Sr2Pt2Cu (Immm)
functional: DFT-r2SCAN
mass per unit volume: 9.20 g/cm3
formation energy ΔEcp relative to the most competing phases: -2 meV atom⁻¹
cohesion energy: 4.49 eV per atom
density of states at the Fermi level: 0.31 per eV per atom

Ba7HoCu16O16 (I-42m)
functional: r²SCANh
mass per unit volume: 6.22 g/cm3
formation energy ΔEcp relative to the most competing phases: 81 meV atom⁻¹

Co2SiO4 (Fd-3m)
functional: DFT-r2SCAN
mass per unit volume: 5.18 g/cm3
formation energy ΔEcp relative to the most competing phases: 82 meV atom⁻¹
cohesion energy: 5.54 eV per atom
measured: density 5.173 g/cm³ (γ (spinel), 296 K, X-ray diffraction)

K2Pd3Se4 (Fddd)
functional: DFT-r2SCAN
mass per unit volume: 5.09 g/cm3
formation energy ΔEcp relative to the most competing phases: -46 meV atom⁻¹
cohesion energy: 3.49 eV per atom